At the r²SCAN-D4//PBE0-D3(BJ) level, the gas-phase reaction MoO2Cl2(NH2Me) → MoO2Cl2 + MeNH2 (remark: this method missed its lab check) shows a bond dissociation energy at 298 K (as an enthalpy) of 85.0 kJ/mol. According to optB88-vdW//rev-vdW-DF2, the transfer of one nitrogen atom from adsorbed MoN(PF3) to the Mo/N-terminated β-Mo2N(001) surface to leave adsorbed Mo(PF3) (remark: the same calculation in rev-vdW-DF2 missed its lab check) has an activation barrier relative to the adsorbed reactant of 0.79 eV. At the optB88-vdW//rev-vdW-DF2 level, an overlayer of CH3CH(CH3)O on Si-terminated TiSi(210) (b < c < a setting) (cell cross-section 0.97 nm^2) (remark: not checked against measurements; the surface itself rearranges) shows a coverage-dependent average formation energy per adsorbate, θ = 6.2 nm⁻², relative to CH4, H2O and H2 in the gas phase of 1.24 eV. According to r²SCAN, the As_Al defect in Al7BN8 in Cm, #8 (chemically ordered alloy, 4b site, 4 N neighbors, mean bond length 1.90 Å) (remark: this charge state isn't settled) has a shortest As–N separation, defect charge -4 of 2.15 Å and an off-centre displacement of the As atom at charge -4 of 0.72 Å. According to LAK on r²SCAN geometries, an O atom (bonded to 1 In and 2 Ga at 1.86 to 2.20 Å) in InGaZnO4 (amorphous, low density, 5.53 g/cm³) (sample 1, generated by quenching, no defect introduced) (remark: such values missed their lab check; a learned potential made the glass) has a ¹⁷O quadrupolar coupling constant C_Q of 3.93 MHz. At the GGA-PBEsol level, the CoSi/O/CoSi stack ((001)-oriented B20 leads, 7.8 O atoms/nm²) (layers listed bottom to top, close-packed directions aligned) (remark: the same calculation in r2SCAN missed its lab check; an idealized interface; the parted faces rebuild; a lower structure may exist) shows a W_sep (weakest cleavage plane) of 2.52 J/m^2. According to rev-vdW-DF2//r²SCAN+rVV10, the etch step (*O)SiF3 + H2O(g) → *OH + SiF3(OH)(g) (H2O breaking the last Si-O back bond; once the site has reacted with 1 HF) on hydroxylated α-quartz SiO2(0001) with 9.7 geminal silanols per nm² (1.44 nm^2 surface supercell) (remark: not checked against measurements) has an adsorption energy before reaction (negative if bound) of -0.37 eV, a reaction energy ΔE = E(separated products) − E(separated reactants) of 0.01 eV, a lowest reaction energy found among the sites, separated reactants to separated products of -0.04 eV, an energy of the adsorbed products relative to the separated reactants, before desorption of -0.45 eV and an energy change on desorption of the gaseous product of 0.46 eV. According to r²SCAN+rVV10, the reaction Ru(dmbd)(CO)3 → Ru(dmbd)(CO)2* + CO* (Ru(dmbd)(CO)3 = tricarbonyl(2,3-dimethylbutadiene)ruthenium) on bare Pt(111) (1.07 nm² cell) (remark: its electronic state is in doubt) has a d_TS(Ru–C) of the bond cleaved in the reaction of 2.64 Å, a lower bound on the magnitude of the imaginary vibrational frequency at the transition state of 151 cm^-1 and a ZPE correction to the transition-state energy, relative to the separated reactants of -0.02 eV. At the transition-state theory on rev-vdW-DF2//r²SCAN+rVV10 level, the reaction OH* + EtOH → OEt* + H2O (EtOH = ethanol) on hydroxylated (-111) surface of monoclinic ZrO2, with 4.5 bridging OH groups per nm² (1.33 nm² slab cell, gas phase at 10 Pa) (remark: this method missed its lab check on sticking probabilities; an upper limit; includes a rearrangement of the surface; no saddle was found) shows a log10 of the net rate per site in s⁻¹ at 150 °C, ignoring competing reactions of 4.5, a log10 of the net rate per site in s⁻¹ at 250 °C, ignoring competing reactions of 4.5, a log10 of the net rate per site in s⁻¹ at 350 °C, ignoring competing reactions of 4.4 and a log10 of the net rate per site in s⁻¹ at 450 °C, ignoring competing reactions of 4.4. According to binary-encounter-Bethe (BEB) theory on Hartree-Fock orbitals with an ωB97M-V threshold, gaseous RuMeCl2 (name: dichloro(methyl)ruthenium) (remark: not checked against measurements; Hartree-Fock's electronic state may differ from DFT's) has a maximum total electron-impact ionization cross section of 14.0 Å² and an electron kinetic energy at the ionisation cross-section peak (E_peak) of 73 eV. According to ωB97M-V//ωB97X-D3(BJ), BOF⁺ → BO⁺ + F (gas phase) (remark: not checked against measurements) has a ΔE_diss(0 K) of 7.04 eV. According to HSE06 on r²SCAN geometries, GaN:Be (P63mc, [Be] = 1.2×10²¹ cm⁻³, 2.78% of Ga sites) (neutral dopants on a regular lattice, r2SCAN cell of the dopant-free crystal, SOC off) (remark: not checked against measurements) has a valence band maximum relative to the Fermi level in the undoped crystal with the same hole density and a uniform neutralising background of 0.182 eV. At the DD-PBE0 on HSE06 geometries level, the Y_i defect in diamond cubic silicon in Fd-3m, #227 (charge +1, spin 1, about C3v symmetry, nucleus: Si with 4 Si at 2.31 to 2.35 Å, 4.87 Å from the atom with the most spin, mean of 3 alike) (remark: the ground state is unsure) shows an atomic spin population (Voronoi partitioning) of 0.008 electrons. According to r²SCAN+rVV10, a single Pt atom adsorbed on Cu(111) (adsorbed without reacting with the surface) (remark: this method missed its lab check) has a binding energy relative to the free atom (positive = bound) of 4.73 eV. According to rev-vdW-DF2, AlH2(EtCp) adsorbed on Al-terminated RuAl(100) (remark: this method missed its lab check on binding energies) has a Gibbs adsorption energy within the harmonic approximation at 200 °C and 10 Pa of -1.14 eV, a Gibbs adsorption energy within the harmonic approximation at 300 °C and 10 Pa of -0.84 eV and a Gibbs adsorption energy within the harmonic approximation at 400 °C and 10 Pa of -0.55 eV. At the r²SCAN level, Fe diffusing by the vacancy mechanism in NiSi (nickel monosilicide) in Pnma, #62 (replacing nickel, paired with a nickel vacancy, b the shortest and c the longest axis) (remark: not checked against measurements) shows an impurity–vacancy binding energy (positive if attractive) of 0.06 eV. At the ωB97X-D3(BJ) level, gaseous Me-amd (name: the neutral radical of the N,N'-dimethylacetamidinato ligand) shows a Hirshfeld q_min(CH3) of 0.05 e, a max. signed Hirshfeld charge on one CH3 group of 0.09 e, a net charge on each N atom from Hirshfeld population analysis of -0.16 e, a net Hirshfeld charge on the carbon atom carrying no hydrogen atoms of 0.09 e, a lowest net spin N_α − N_β on one CH3 group (Hirshfeld partitioning) of -0.02 and a max. Hirshfeld spin population per CH3 group of 0.08. At the PBE0-D3(BJ) level, the gas-phase reaction GeCl3(OH) → GeCl3 + OH (remark: not checked against measurements) shows a bond dissociation energy at 298 K (as an enthalpy) of 389.9 kJ/mol and a ΔS of reaction at T = 298 K and p = 1 bar of 149 J/(mol K). According to optB88-vdW//rev-vdW-DF2, Co(CO)(NO)(ads) → Co(NO)(ads) + CO(ads) on mixed-terminated (Al/Co) CoAl(110) (remark: the same calculation in rev-vdW-DF2 missed its lab check) has an activation barrier relative to the adsorbed reactant of 0.28 eV. At the HSE level, interstitial Na in zinc-blende GaP in F-43m (in the lowest form on its migration path) (remark: a rival form or path lies close; not checked against measurements) shows a relaxation volume ΔV_rel of the +1 charge state, Fermi energy at the valence band edge of 15.2 Å³ and a relaxation volume of the defect with charge +1, electron chemical potential at the CBM of 12.0 Å³. According to r²SCAN, wurtzite AlN with Mg on 2.08% of the cation sites and O on 2.08% of the anion sites (stress-free, one quasi-random Al47MgN47O cell) (remark: not checked against measurements) has an a lattice parameter of 3.111 Å and a unit-cell edge c of 4.981 Å. According to harmonic transition-state theory on r²SCAN+rVV10//rev-vdW-DF2, CHOH* dissociation into CH* and OH* on Ni(111) (remark: the same calculation in rev-vdW-DF2 missed its lab check on barriers) has a log₁₀ of the forward rate constant k_f (s⁻¹) at 200 °C of 6.1, a log₁₀ of the forward rate constant k_f (s⁻¹) at 300 °C of 7.3, a log₁₀ of the forward rate constant k_f (s⁻¹) at 400 °C of 8.1 and a 300 °C reverse rate constant per site at unit coverages, log10(k/s⁻¹) of -2.0. At the ωB97M-V//r²SCAN+rVV10 level, the reaction O-H* + HfCpCl3 → O-HfCl3* + CpH (HfCpCl3 = trichloro(cyclopentadienyl)hafnium) at a full inhibitor layer of bis(dimethylamino)dimethylsilane (bound by SiMe2(NMe2)2 + H* → SiC4H12N* + C2H7N; 1.7 per nm²), less one molecule per cell, on amorphous HfO2 film surface with an areal OH density of 6.7/nm² (simulation cell cross-section 1.19 nm²) (remark: not checked against measurements; includes a rearrangement of the surface; one patch of a glass that a learned potential made; other bonds change too) shows an adsorbed-product state energy with respect to the isolated reactants of -1.60 eV. According to r²SCAN, S on N's site next to a vacancy of N in wurtzite GaN in P63mc (in the lowest form on its migration path) (remark: the pair may not be bound; a rival form or path lies close; not checked against measurements) has a relaxation volume ΔV_rel of the +2 charge state, Fermi energy at the valence band edge of 12.6 Å³ and a relaxation volume of the defect with charge +2, electron chemical potential at the CBM of 24.0 Å³. At the RPBE level, a single Rh atom adsorbed on Ir(100) (remark: the same calculation in r2SCAN+rVV10 missed its lab check on metal adatoms) shows an atomic adsorption energy with respect to the isolated atom (negative means binding) of -4.918 eV. At the r²SCAN level, a-InGaZnO (In:Ga:Zn = 1:4:1) with one O atom replaced by N (in place of an O atom that had three Ga nearest neighbors at 1.81, 1.93 and 1.94 Å) (remark: a learned potential made the glass; not checked against measurements, and a related check on crystals missed; a single hole may be bound too weakly; one site in one model; includes a lasting rearrangement of the glass) shows an effective Hubbard correlation energy U of the defect of -0.25 eV. At the r²SCAN+rVV10 level, the monoclinic P21/c phase of ZrO2 with 6.25 cat.% Ge and an uncompensated O-vacancy site fraction of 3.12% (stress-free, Zr30Ge2O62 SQS supercell, one configuration) shows an average effective coordination number of Ge of 3.0, a mean bond length around Ge of 1.962 Å, an average effective coordination number of Zr of 6.6, a mean bond length around Zr of 2.136 Å, an average effective coordination number of O of 3.3 and a mean bond length around O of 2.131 Å. According to rev-vdW-DF2, the reaction Rh(acac)(cod)* → Rh(CH3C(O)CHC(CH2)O)(cod)* + H* on Rh(111) (acac: acetylacetonate, cod: 1,5-cyclooctadiene) (remark: this method missed its lab check) has an activation barrier relative to the adsorbed reactant of 0.44 eV and a transition-state energy referenced to the vapor-phase reactant of -2.24 eV. According to r²SCAN+rVV10, a 3-atom Co cluster on Si0.5Ge0.5(100)-(2×1), with one H on each dimer atom (lowest form found, including any reaction with the surface) (remark: an atom lies within the surface; it reacts with the surface, and a lower structure may well be missing; its magnetic state differs between methods) has a shortest intracluster Co–Co distance of 2.34 Å, a d_min to surface H of 1.64 Å, a Q_Bader of the cluster of 0.18 e, a net spin magnetisation of the cluster by Hirshfeld partitioning of 4.5 μ_B and an energy to detach the cluster from the support with its shape held frozen (positive if bound) of 7.36 eV. According to PBEsol on r²SCAN geometries, an extra Ru atom in amorphous Nb2O5 (charge 0, mean over cells) (remark: not checked against measurements; a learned potential made the glass) has a ΔE‡ for 10 Å migration from the lowest-energy site of 2.36 eV. According to PBEsol + Boltzmann transport with a constant relaxation time, Ta4AlC3 MAX phase (DFT-r2SCAN optimised crystal structure) (remark: the same calculation in r2SCAN missed its lab check on Hall coefficients for a constant mean free path) has an ordinary low-field Hall coefficient R_H for B ∥ a at 295 K (negative for electrons) of -8.78 ×10⁻¹⁰ m³/C, a 295 K low-field ordinary Hall coefficient (B along c, electrons negative, holes positive) of -1.70 ×10⁻¹⁰ m³/C and an orientationally averaged weak-field ordinary Hall coefficient at 295 K of -6.42 ×10⁻¹⁰ m³/C. At the PBE0-D3(BJ)//ωB97X-D3(BJ) level, the gas-phase dissociative electron attachment e⁻ + C2H5Br → C2H5⁻ + Br (parent molecule: bromoethane) (remark: not checked against measurements) shows a thermodynamic threshold energy at 0 K of 3.32 eV.